Calculated properties

Si0.5Ge0.5(100), with OH on each dimer's Si and H on its Ge, on alternate sides of the row, reaction Ge-H* + MoCl5 → Ge-MoCl4* + HCl, 1.22 nm² cell, gas at 10 Pa by transition-state theory on r²SCAN+rVV10 (remark: this method missed its lab check on sticking probabilities; a higher saddle may lie on the way; an unconfirmed saddle; one random arrangement of the alloy; with estimated vibrations) => log₁₀ of the Arrhenius prefactor for the surface reaction starting from the adsorbed state, in s⁻¹, at 250 °C 13.3, log10 of the forward rate constant from the adsorbed state (s⁻¹) at 250 °C 5.4